First-principles data

Calculations on ScPtAs (space group F4̄3m) with DFT (r2SCAN) yield an elastic stiffness constant C11 of 178 GPa, an elastic stiffness constant C12 of 106 GPa and an elastic stiffness constant C44 of 63.8 GPa.
With r²SCAN+rVV10, we obtain for BaSr₃Ir₂ (space group C2/m) an elastic stiffness constant C44 of 12.5 GPa, an elastic stiffness constant C55 of 8.1 GPa, an elastic stiffness constant C66 of 4.9 GPa, an elastic stiffness constant C15 of 4.2 GPa, an elastic stiffness constant C25 of -4.1 GPa and an elastic stiffness constant C35 of 4.1 GPa.